First-principles data

* baddeleyite-type HfO2, N atom occupying an O lattice site complexed with a N atom occupying an O lattice site, charge +1, spin 1/2, on the O site with 3 Hf at a mean 2.08 Å and the O site with 3 Hf at a mean 2.08 Å, about C1 symmetry, nucleus: Hf with 5 O at 2.09 to 2.17 Å and 2 N at 2.10 to 2.19 Å, 2.1 Å from the atom with the most spin: HSE06 (remark: the isotropic part lacks core polarization) isotropic ¹⁷⁷Hf hyperfine coupling a -10.4 MHz, axial ¹⁷⁷Hf hyperfine coupling b (A∥ = a + 2b) 1.58 MHz